First-principles data

PBEsol predicts that a neutral Ti vacancy in TiAgCu4 (F-43m) (24-atom cell, from the pure elements) has a formation energy of 2.29 eV.